{"formula": "intermetallic W5MoAlNi", "sg": "Pmm2, #25", "xc": "r2SCAN meta-GGA", "atomic volume [Å3/atom]": 14.9}
{"formula": "SnSi3O8", "sg": "P3", "xc": "r²SCAN-L", "atomic volume [Å3/atom]": 17.3}